First-principles data

Cl substitutional at the Se site of freestanding single-layer 1T-ZrSe2 / rev-vdW-DF2 / lowest-energy charge state for a mid-gap Fermi level: 1 e
tellurium ad-atom on a single freestanding sheet of 2H-phase WS2 / dielectric-dependent range-separated hybrid r2SCAN (remark: a charge is only barely stable) / lowest-energy charge state for a mid-gap Fermi level: 0.00 e / most positive thermodynamically stable charge: 1 e / most negative stable charge state: -1 e
Sn on B's site beside an adatom of H in free-standing monolayer h-BN / dielectric-dependent range-separated hybrid r2SCAN / lowest-energy charge state for a mid-gap Fermi level: 0.00 e / most positive thermodynamically stable charge: 1 e / most negative stable charge state: -1 e
an adatom of O on free-standing monolayer PdSe2 (pentagonal) / r2SCAN+rVV10 / lowest-energy charge state for a mid-gap Fermi level: 0.00 e
a vacancy of W in free-standing monolayer WSe2 (2H) under 2% biaxial tension / DFT-HSE06 (remark: a charge is only barely stable) / lowest-energy charge state for a mid-gap Fermi level: 0.00 e / most positive thermodynamically stable charge: 1 e / most negative stable charge state: -1 e
ruthenium ad-atom on a single freestanding sheet of 2H-phase MoS2 / rev-vdW-DF2 / lowest-energy charge state for a mid-gap Fermi level: 0.00 e
a vacancy of Mo beside an adatom of H in free-standing monolayer 2H-MoSe2 / rev-vdW-DF2 / lowest-energy charge state for a mid-gap Fermi level: 0.00 e
Ni on Pt's site in free-standing monolayer 1T-PtSe2 / DFT-HSE06 / lowest-energy charge state for a mid-gap Fermi level: 0.00 e / most positive thermodynamically stable charge: 0.00 e / most negative stable charge state: -1 e
C on P's site in free-standing monolayer phosphorene / dielectric-dependent range-separated hybrid r2SCAN / lowest-energy charge state for a mid-gap Fermi level: 0.00 e / most positive thermodynamically stable charge: 1 e / most negative stable charge state: -1 e
C on S's site in free-standing monolayer SnS (puckered) / DFT-HSE06 (remark: a further charge may be stable; a charge is only barely stable) / lowest-energy charge state for a mid-gap Fermi level: 0.00 e / most positive thermodynamically stable charge: 2 e / most negative stable charge state: -2 e
freestanding GaTe monolayer with one Te atom replaced by CH / DFT-HSE06 / lowest-energy charge state for a mid-gap Fermi level: -1 e / most positive thermodynamically stable charge: 0.00 e / most negative stable charge state: -1 e
Al substitutional at the Sn site of freestanding single-layer 1T-SnS2 / r2SCAN+rVV10 / lowest-energy charge state for a mid-gap Fermi level: -1 e